Computed values

[optB88-vdW//rev-vdW-DF2] dissociation step acacH(ad) → acac(ad) + H(ad) on the Ir(211) facet, Hacac: acetylacetone (enol), acac: acetylacetonate (remark: the same calculation in rev-vdW-DF2 missed its lab check): activation barrier relative to the adsorbed reactant = 0.74 eV, transition-state energy referenced to the vapor-phase reactant = -1.53 eV
[optB88-vdW//rev-vdW-DF2] the reaction Mo(CH2CHCH2)Cp(CO)2* → MoCp(CO)2* + CH2CHCH2* on Mo(110) precovered with 1.7 CH2CHCH2 per nm², 1.75 nm² cell (remark: the same calculation in rev-vdW-DF2 missed its lab check on clean surfaces' barriers; an adsorbed state may be short-lived): activation barrier relative to the adsorbed reactant = 0.12 eV
[optB88-vdW//rev-vdW-DF2] N-transfer step from adsorbed NBN to the Rh(111) surface, NBN* → BN* + N* (remark: the same calculation in rev-vdW-DF2 missed its lab check): activation barrier relative to the adsorbed reactant = 1.07 eV
[rev-vdW-DF2] H-transfer step from adsorbed CH3CH(CH3)CH2C(CH3)CH3 to the Ru(10-11) surface, CH3CH(CH3)CH2C(CH3)CH3* → CH3CH(CH3)CHC(CH3)CH3* + H* (remark: this method missed its lab check): activation barrier relative to the adsorbed reactant = 0.04 eV